{"formula": "clean Si(001)-2×1", "case": "band of the Ge-H stretch of GeH bonded to Ge and two Si (one mode per cell) at the reacting site after the step SiH2Cl2(g) → SiHCl2* + H* (at the two atoms of one dimer (bare Ge and bare Ge)), 2.4 nm² cell", "xc": "DFT-PBEsol", "remark": "not checked against measurements; the product may have lower forms", "out-of-plane IR intensity per cell [km/mol]": 12}